DFT results

(001)-oriented polar orthorhombic Hf0.5Zr0.5O2 (space group Pca2_1) between short-circuited (110)-oriented tungsten electrodes, 8 cation planes thick, ordered alloy, bcc W strained to fit the film, abrupt single-domain model, polarization counted from cubic fluorite, with 1 O added for each outermost cation at its top interface, polarized toward the top interface, at the interface that the polarization points toward by r2SCAN+rVV10 (remark: not checked against measurements) -> areal density of contacts between oxygen in the film and tungsten in the electrode 29.0 per nm², d_min(O_film–W_electrode) 2.03 Å, mean contact distance between the film's oxygen and the electrode's tungsten atoms 2.17 Å, areal density of contacts between zirconium in the film and tungsten in the electrode 16.4 per nm², d_min(Zr_film–W_electrode) 2.97 Å, mean contact distance between the film's zirconium and the electrode's tungsten atoms 3.45 Å